Calculated properties

| Crystal | System | Theory | Remark | Result |
|---|---|---|---|---|
| the reaction Me-amd* → CH3NC(CH3)NCH2* + H* on Co/Si-terminated CoSi2(110) | Me-amd: N,N'-dimethylacetamidinate | harmonic transition-state theory on optB88-vdW//rev-vdW-DF2 | the same calculation in rev-vdW-DF2 missed its lab check on barriers | decadic logarithm of the forward rate coefficient in s⁻¹ at 200 °C 2.9; decadic logarithm of the forward rate coefficient in s⁻¹ at 300 °C 4.6; decadic logarithm of the forward rate coefficient in s⁻¹ at 400 °C 5.7; log10 k_b (s⁻¹ per site, unit coverages) at 300 °C 2.7 |
| amorphous HfAl2O5 | reaction Al-O + H2 → Al-H + H-O of one molecule with one Al-O bond, at one 1.8 Å bond picked for a low transition state, with the attacked Al bonded to 4 O, and the leaving O to 3 Al at angles of 120° and 131° to the bond | r²SCAN+rVV10 | not checked against measurements; a learned potential made the glass; other bonds change too; the search is unsure in glasses with a metal; includes a lasting rearrangement of the glass | energy of the molecular precursor state relative to the gas-phase molecule plus the empty glass 0.52 eV |
| CF2 on an initially clean, non-crystalline Al2O3 surface | coverage 0.90 × 10¹⁴ cm⁻², molecular state | r²SCAN+rVV10 | one small patch, and a learned potential made the glass; at best metastable, as a reacted form is lower in r2SCAN+rVV10 | shortest C-Al bond length between adsorbate and surface 1.94 Å; shortest C-O bond length between adsorbate and surface 1.48 Å; maximum change in C–F bond length upon adsorption 0.047 Å |
| bare Rh(111) slab | Co atom (bonded to 3 C and Co, and to Rh of the surface) of intact adsorbed dicobalt hexacarbonyl tert-butylacetylene, adsorption density 1.01 nm⁻² | r²SCAN ΔSCF on r²SCAN+rVV10 geometries | its lab check passed, but had no case like this; partly dissociated, with a bond stretched by over 18%; its calibration, in a metal, may not carry over; at best metastable, as a reacted form is lower; less sure for a transition metal in a compound | Co 2p3/2 core-level binding energy relative to E_F (calibrated against one experimental peak) 778.68 eV |